First-principles data

Calculations on As1 Cr1 Mn2 O7 (space group #8) with r²SCAN yield a largest spin moment on one atom of 4.260 μB. Calculations on Ge1 Si3 V4 (space group #47) with GGA-PBEsol yield a density of states within about 0.2 eV of the Fermi level of 0.720 states/eV per atom. With PW91, we obtain for Cd1 Se2 Zn1 (space group #156) (at 2 GPa) a lowest optical phonon at the zone centre (negative if imaginary) of 40.32 cm⁻¹. With EAM (force field), we obtain for Fe6 Ni1 Pd1 (space group #123) (remark: doubtful: it relaxed to a cell whose proportions differ from the given one's by over 8%) a volume of 12.0 Å³ per atom. Calculations on As1 Ni6 P3 Sc1 (space group #187) (-2.4% uniaxial strain along [0001]) with rev-vdW-DF2 yield a density of states within about 0.4 eV of the Fermi level of 0.553 states/eV per atom, an energy relative to the unstrained cell of 3.888 meV/atom and a uniaxial stress, positive in tension of -3.851 GPa. Calculations on In4 P3 Sb1 (space group #215) (+1.6% biaxial strain in the (001) plane) with GFN1-xTB (tight binding) (remark: without LO-TO splitting) yield a highest zone-center phonon of 320 cm⁻¹. Calculations on Ba1 O6 Sr1 Zr2 (space group #25) with GGA-PBE (remark: doubtful) yield a hole mass (harmonic mean over directions) of 1.268 m_e. Calculations on NaCuS (space group P4/nmm) with DFT-LDA yield a bulk modulus of 62 GPa. Calculations on As2 Be2 Ca1 (space group #164) (-1% uniaxial strain along [0001]) with GW (G₀W₀@PBEsol) yield a computed band gap of 1.36 eV. With PBE+U, we obtain for Al7 Eu2 Rh3 Zn2 (space group #63) a volume of 17.8 Å³ per atom. With GGA-PBEsol, we obtain for Ga5 In1 N6 (space group #8) (-1.5% biaxial strain in the (001) plane) a computed smallest direct gap of 1.283 eV. Calculations on B1 C2 Ge2 (space group #139) with r²SCAN yield a volume of 12.3 Å³ per atom. Calculations on a 2D sheet of Al1 As2 Br2 Nb1 (-1.6% biaxial strain in its plane) with MACE-MPA-0+D3(BJ) (machine-learned potential) yield an energy relative to the unstrained cell of 1.844 meV/atom and a mean in-plane stress, positive in tension of -0.508 N/m. Calculations on Cd1 Hg2 Te8 Zn5 (space group #6) with GGA-PBE yield a computed smallest direct gap of 0.828 eV. Calculations on W7Mo (space group P-4m2) (-1.5% uniaxial strain along [110]) with r²SCAN yield a mean transverse strain of 0.510 %. With DFT-LDA, we obtain for Cs2 Mn1 Te2 (space group #72) (remark: doubtful) a hole mass (harmonic mean over directions) of 1.496 m_e. With MACE-MPA-0 (machine-learned potential), we obtain for B2 Fe1 Ni1 (space group #26) a volume of 7.9 Å³ per atom. Calculations on Nb1 P2 Ta1 (space group #7) (+1.5% biaxial strain in the (001) plane, other dimensions held) with GGA-PBEsol yield an energy relative to the unstrained cell of 10.96 meV/atom and a mean in-plane stress, positive in tension of 7.528 GPa. Calculations on Nb1 Ta1 W2 (space group #10) with SCAN yield a density of states within about 0.2 eV of the Fermi level of 0.639 states/eV per atom. Calculations on siderite (FeCO<sub>3</sub>) (-1% biaxial strain in the (11-20) plane) with GGA-PBEsol yield a magnetic moment of 0.80 μB per atom. Calculations on Cd4ZnO5 (space group I4/mmm) with r²SCAN (remark: doubtful) yield a density of states within about 0.2 eV of the Fermi level of 0.019 states/eV per atom. Calculations on PbZn2SSe2 (space group P-3m1) with GGA-PBE yield a formation energy of -0.43 eV per atom. Calculations on a 2D sheet of Br1 N1 V1 with GGA-PBE yield a largest spin moment on one atom of 1.135 μB. Calculations on K2 Nb1 O6 Ta1 (space group #123) with DFT-LDA yield a volume of 12.4 Å³ per atom.